Simulation summary

[PBE+U] hexagonal Al₃Gd₂Ni (P6₃/mmc): net magnetic moment μ = 2.54 μB/atom
[GGA-PBE] orthorhombic CoCuIrTa (Pmmm) (remark: doubtful): near-Fermi-level density of states (DOS, window half-width ≈ 0.2 eV) = 0.212 states/eV per atom
[PET-OMAD-S (machine-learned potential)] monoclinic Al₅Cu₃Zn₂ (Cm): heat of formation = -0.08 eV atom⁻¹
[PBE+rVV10L] In₆SSe₄Te, ultrathin sheet, uniaxial strain ε_yy = +3.2%, y in-plane and ⊥ shortest lattice vector (remark: doubtful): CBM depth below vacuum = 4.51 eV
[PBE+D3(BJ)] trigonal HfSSe (P3m1): atomic volume = 22.9 Å³/atom
[MACE-MPA-0 (machine-learned potential)] rhombohedral KLiNbO₆Ta (R3) (remark: without LO-TO splitting): maximum zone-center phonon frequency (no LO-TO splitting) = 886 cm^-1
[PET-OMAD-S (machine-learned potential)] tetragonal PS₄Y (I-4), constrained to the InPS₄ lattice: single-crystal elastic constant C11 = 39.06 GPa, single-crystal elastic constant C12 = 26.50 GPa, single-crystal elastic constant C13 = 23.32 GPa, single-crystal elastic constant C33 = 11.71 GPa, single-crystal elastic constant C44 = -9.64 GPa
[PET-OMat-S (machine-learned potential)] orthorhombic Cd₂Mg₂SeTe₃ (Pmmm): isotropic shear modulus μ (Hill approximation) = 26.77 GPa, Young's modulus E in the Hill approximation = 67.83 GPa, isotropic Poisson ratio (VRH) = 0.267, polycrystalline P-wave velocity = 3.831 km/s, isotropic aggregate V_S = 2.160 km/s, Debye temperature (elastic) = 239.7 K